First-principles data

formula & space group & case & theory & remark & zero-phonon line for hole capture in charge state +1 [eV] & Franck-Condon shift d_FC for capture of a hole by a center of charge +1 [eV] & ⟨ħω⟩ (h⁺ capture, initial q = +1) [meV] & S (Huang–Rhys, lower bound) for h⁺ capture at q = +1 & classical activation barrier to radiationless hole capture at a centre of charge +1 [eV] & emission peak energy for radiative hole capture in charge state +1 [eV] \\
\hline
MgZnSe2 & P-4m2 & interstitial Si, an ordered alloy & DD-RSH-CAM & a lower state may be missing; a charge may not be stable; this method missed its lab check on levels & 2.09 & 1.29 & 18 & 69.9 & 0.12 & 0.80 \\